Simulation summary

Formula, Case, Functional, Remark, Result
As vacancy close to the interface between Al₂O₃ and the cation-terminated (001) surface of In₀.₅Ga₀.₅As, "interface 1 (Al₂O₃ on the upper cation-terminated (001) face of In₀.₅Ga₀.₅As), 2.0 Å into In₀.₅Ga₀.₅As, bonded to 2 Ga + 2 In", HSE, one site in one model; one charge is only metastable; includes a wider rearrangement of the stack; this method missed its lab check; includes rebonding, "trap energy E_T − E_v in In₀.₅Ga₀.₅As band-edge reference, vertical transition +2 → +1 0.60 eV; E(q = +1, geometry of q = +2) − E(q = +1, relaxed geometry) 1.69 eV; mass-weighted distortion ΔQ (+2/+1) 56.1 amu^½ Å"
freestanding (001)-oriented monoclinic ZrO₂ (P21/c) thin film with a thickness of 6 cation layers, "2×1 cell, bare, 1 Al_Zr + 1 H_i per 54 Å² cell, dopants in the second cation layer", PBEsol on r2SCAN+rVV10 geometries, not checked against measurements, "energy to incorporate Al from α-Al₂O₃ and H₂O while expelling monoclinic ZrO₂ 0.028 eV per Al; Δ(E_vac,near − E_vac,far) on doping (faces near to and far from the dopants) -0.11 eV"